1. ε-InSe, substitutional Be impurity at the Se site (BeSe) (site 2 of 2), sublattice concentration 1/16: DD-RSH-CAM (remark: doubtful) total magnetization of the cell 0.500 μB, largest atomic spin magnetic moment 0.098 μB
2. hexagonal BaCuAs (P-6m2): rev-vdW-DF2 mean density of states in a window of roughly ±0.4 eV centred on E<sub>F</sub> 0.373 states/eV per atom
3. In7GaS8 (Cm): DFT (LDA) (remark: doubtful: it includes the strain energy of another functional's geometry) ΔH<sub>mix</sub> relative to GaS (P63/mmc) and InS (P63/mmc) 9.799 meV/atom
4. orthorhombic Ir<sub>4</sub>Cu<sub>3</sub>Pd (C222): DFT (r2SCAN) mean density of states in a window of roughly ±0.4 eV centred on E<sub>F</sub> 0.864 states/eV per atom, Hill shear modulus 101.7 GPa, isotropic Young's modulus in the Voigt–Reuss–Hill (VRH) scheme 270.8 GPa, ΔH<sub>mix</sub> relative to IrCu (I41/amd) and IrPd (I41/amd) -12.07 meV/atom, isotropic Poisson ratio (VRH) 0.331, polycrystalline longitudinal elastic wave velocity v<sub>l</sub> 4.936 km s⁻¹
5. tetragonal ZrPd<sub>2</sub> (I4/mmm), neutral C at an interstitial site (C<sub>i</sub>), 27-site supercell: hybrid DFT (HSE06) mean density of states in a window of roughly ±0.4 eV centred on E<sub>F</sub> 0.370 states/eV per atom
6. tetragonal LiSr<sub>2</sub>AgO<sub>4</sub> (P4/mmm), neutral Ag vacancy (VAg), 32-site supercell: DFT (LDA) total magnetization of the cell 3 μB, largest atomic spin magnetic moment 0.525 μB
7. Ti5CN4 (I4/mmm), (001) surface, 10.6 Å film: DFT (r2SCAN) mean density of states in a window of roughly ±0.2 eV centred on E<sub>F</sub> 0.513 states/eV per atom
8. tetragonal Li<sub>2</sub>VF<sub>6</sub> (P4<sub>2</sub>/mnm), substitutional Pb impurity at the Li site (Pb<sub>Li</sub>), sublattice concentration 1/8: hybrid DFT (HSE06) calculated occupied-unoccupied gap 0.000 eV, total magnetization of the cell 5 μB, largest atomic spin magnetic moment 1.599 μB
9. monoclinic Pd<sub>8</sub>AuSn<sub>2</sub>(110) (C2/m), film thickness 7.8 Å: DFT-PBEsol specific surface energy 1.63 J/m2
10. orthorhombic ordered Mg<sub>0.2</sub>Cd<sub>0.4</sub>Zn<sub>0.4</sub>S (Imm2): HISS+SOC calculated minimum vertical band gap 3.228 eV, harmonic mean of the directional hole effective masses 0.577 m_e
11. tetragonal AgAlSe<sub>2</sub> (P-4m2), substitutional Sn impurity at the Al site (SnAl), sublattice concentration 1/8: DFT-PBEsol (remark: doubtful: the moment doesn't fit the electron count, so bands are partly filled on this k-mesh) total magnetization of the cell 0.779 μB, largest atomic spin magnetic moment 0.115 μB
12. monoclinic TiTa<sub>2</sub>Si<sub>2</sub>Ge<sub>4</sub> (C2): DFT (r2SCAN) E<sub>form</sub> -0.33 eV per atom
13. orthorhombic Ag<sub>2</sub>NiGaF<sub>8</sub> (Cmmm): hybrid DFT (HSE06) net magnetization 0.08 μB per atom
14. tetragonal NaAlSi (P4/nmm): DFT (LDA) mean density of states in a window of roughly ±0.2 eV centred on E<sub>F</sub> 0.145 states/eV per atom
15. orpiment (As<sub>2</sub>S<sub>3</sub>) (P2<sub>1</sub>/c), substitutional Sb impurity at the As site (SbAs) (site 2 of 2), sublattice concentration 1/16: MACE-MPA-0+D3(BJ) (machine-learned potential) (remark: doubtful: it relaxed to a cell whose proportions differ from the given one's by over 8%) substitution energy E<sub>sub</sub> -0.24 eV
16. rhombohedral HgAsP (R3m): MACE-MPA-0 (machine-learned potential) Hill shear modulus 10.12 GPa, isotropic Young's modulus in the Voigt–Reuss–Hill (VRH) scheme 26.21 GPa, stiffness matrix element C11 77.69 GPa, stiffness matrix element C12 30.86 GPa, stiffness matrix element C13 10.39 GPa, stiffness matrix element C33 12.59 GPa